Boltzmann equation in r2SCAN run on rhombohedral Ba3Ir2O9 (R-3c) (remark: without scattering by spins) finished: ratio of largest to smallest principal lattice thermal conductivity at 300 K from the phonon Boltzmann equation at the r²SCAN level = 1.05, r2SCAN BTE phonon thermal conductivity κph in the direction of poorest heat conduction at 300 K = 1.96 W/mK, directionally averaged lattice thermal conductivity κL at 300 K from the r2SCAN phonon BTE = 2.02 W/mK, r²SCAN κl,avg at T = 300 K and grain size d = 50 nm = 1.5 W/mK
r2SCAN run on cubic Y3Ni4Ga4 (I-43m) finished: bulk modulus B0 = 110 GPa
PBE0 run on cubic ordered Ba0.25Sr0.75O (Pm-3m) finished: calculated band gap = 4.65 eV
Boltzmann equation in r2SCAN, with Mg's mass set to 50 run on orthorhombic Mg3TeSe2 (Cmc21), temperature: 300, mass of: Mg, mass: 50.0 finished: r2SCAN Boltzmann-transport lattice thermal conductivity κ_lat at 300 K, averaged over x, y and z, with the mass of one element artificially changed = 8.37 W/mK, maximum directional κL at 300 K from the r2SCAN phonon Boltzmann transport equation with one element's mass modified = 9.17 W/mK, κ_lat along the lowest-conductivity axis (T = 300 K, BTE, r²SCAN, mass of one atomic species changed) = 7.73 W/mK, lattice thermal conductivity anisotropy κ_max/κ_min at 300 K with one element's mass changed (BTE, r2SCAN) = 1.19, κ_lat (avg., isotopically pure, 300 K, r2SCAN-BTE, mass of one element modified) = 8.70 W/mK, mean relative phonon linewidth at 300 K (BTE, r2SCAN, one element's mass changed) = 0.89 %
r2SCAN run on PdAsSe (P213) finished: bulk modulus B0 = 104 GPa
r2SCAN+rVV10 run on orthorhombic Na3VOS3 (Pnma) finished: r2SCAN-BTE κl ∥ a at 300 K = 2.00 W/mK, lattice thermal conductivity along the b axis at 300 K (BTE, r2SCAN) = 1.74 W/mK, lattice contribution to the c-axis thermal conductivity at 300 K from Boltzmann transport theory at the r2SCAN level = 1.12 W/mK, phonon mean free path at 50% cumulative lattice thermal conductivity at 300 K (BTE, r2SCAN) = 17.2 nm, isotropic average of the lattice thermal conductivity tensor at 300 K without isotopic disorder (phonon Boltzmann equation, r2SCAN meta-GGA) = 1.63 W/mK, r2SCAN BTE 4ph share of heat-carrying phonon scattering at T = 300 K = 16.5 %
r2SCAN run on orthorhombic Sc2ZnSi3 (Fmmm) finished: formation energy from the elements = -0.52 eV/atom
r2SCAN run on Nd2Rh2Pd4B (P4/mmm), (111) surface finished: surface formation energy = 1.73 J/m²
r2SCAN run on cubic Sc12Co6Al (Im-3) finished: site magnetic moment (max.) = 0.83 μB, saturation magnetic polarisation Js = 0.03 T, magnitude of the spin polarization at the Fermi level = 32 %, energy change from FM to the most stable non-FM ordering = 14 meV per magnetic atom
DD-r2SCANH with spin-orbit coupling run on VSbO4 (Pnna) finished: DD-r2SCANH minimum direct gap minus fundamental gap = 0.11 eV
Boltzmann equation in r2SCAN run on trigonal ordered Mg0.8Cd0.2Te (P3m1) finished: maximum-to-minimum directional phonon thermal conductivity ratio at 300 K from the r²SCAN functional = 1.75, κ_lat along the lowest-conductivity axis (T = 300 K, r²SCAN) = 4.41 W/mK, mean fractional phonon linewidth ⟨Γ/ω⟩ at T = 300 K from r²SCAN = 1.1 %, directionally averaged lattice thermal conductivity κL at 300 K from the r2SCAN phonon BTE = 6.62 W/mK
r2SCAN+rVV10 run on anorpiment (As2S3) (P-1) finished: maximum directional lattice thermal conductivity at 300 K from the Boltzmann transport equation with r2SCAN = 2.03 W/mK
r2SCAN run on tetragonal CaCdGe2As4 (I-4) finished: ρ = 4.69 g/cm^3, decomposition energy (negative if stable) = 123 meV atom⁻¹, crystal binding energy relative to isolated atoms = 3.12 eV/atom
r2SCAN run on orthorhombic LaAuAl (Pnma) finished: shear modulus G = 23 GPa, elastic modulus = 61 GPa
Boltzmann equation in r2SCAN run on SrGeTeO6 (P312) finished: off-diagonal fraction κOD/κL at 300 K (BTE, r2SCAN) = 2.01 %, ratio of largest to smallest principal lattice thermal conductivity at 300 K from the phonon Boltzmann equation at the r²SCAN level = 2.15, r2SCAN BTE phonon thermal conductivity κph in the direction of poorest heat conduction at 300 K = 5.71 W/mK, average phonon linewidth-to-frequency ratio at 300 K from the Boltzmann transport equation with r2SCAN = 1.08 %, average κL (r2SCAN, 300 K) = 10.11 W/mK
r2SCANh run on triclinic Gd3CuO6 (P-1) finished: calculated smallest direct gap = 2.20 eV, calculated band gap in the presence of spin-orbit coupling = 1.87 eV, ρ = 7.88 g/cm^3, decomposition energy (negative if stable) = 24 meV atom⁻¹